| formula | symmetry | system | method | remark | result |
|---|---|---|---|---|---|
| Au-Cu-Sn compound AuCu7Sn8 | No. 10 | Bi dopant on a Sn site (Bi_{Sn}) (site 3 of 3), 1 in 16 | r2SCAN meta-GGA | - | substitution energy 0.4 eV |
| La2CrO6 (lanthanum chromium oxide) | No. 15 | (0 0 1)-oriented surface, 12.0 Å film | r2SCAN+rVV10 | - | ionization potential 5.2 eV |
| In2Ga5As2Sb5 | No. 44 | Se dopant on an As site (Se_{As}), 1 in 4 | DFT (PBEsol) | doubtful | substitution energy -0.1 eV |
| Sc4GaN3 (scandium gallium nitride) | No. 194 | - | DFT-LDA | - | density of states within about 0.4 eV of the Fermi level 0.260 states/eV per atom |
| RbGdTe4 (rubidium gadolinium telluride) | No. 125 | - | DFT (PBEsol) | - | net magnetic moment 1.2 μB per atom |
| Ni-Cu compound Ni8Cu | No. 139 | - | r2SCAN meta-GGA | - | lattice constant a 7.406 Å; lattice constant c 3.486 Å |
| Mg9In2Al | P4/mmm | Cd substituting for Mg (site 1 of 4), 1 in 36 | r2SCAN meta-GGA | - | lattice constant a 4.441 Å; lattice constant c 13.19 Å; mean distance from the doped site to its 12 nearest neighbours 3.084 Å; change in volume per atom -0.204 % |
| Sc-Ag-Zn-Ga compound Sc4AgZnGa2 | No. 166 | La dopant on a Sc site (La_{Sc}) (8-fold site), 1 in 16 | HSE06 hybrid DFT | - | density of states within about 0.4 eV of the Fermi level 0.518 states/eV per atom |
| GaAl2P3 (gallium aluminum phosphide) | No. 157 | - | r2SCAN meta-GGA | - | lattice constant a 6.684 Å; lattice constant c 6.351 Å |
| PtSeTe | C2/m | - | r2SCAN+D3(BJ) | - | density of states within about 0.4 eV of the Fermi level 0.310 states/eV per atom |
| MoWPt4Si6 (molybdenum tungsten platinum silicide) | No. 6 | - | MACE-MPA-0 (machine-learned potential) | - | bulk modulus 212 GPa |
| InGa6P3As4 | No. 160 | neutral Ga-site vacancy (V_{Ga}) (site 3 of 6), 42-atom cell | HSE06 hybrid DFT | - | calculated widest gap near the Fermi level 0.667 eV; calculated gap between filled and empty levels 0.000 eV |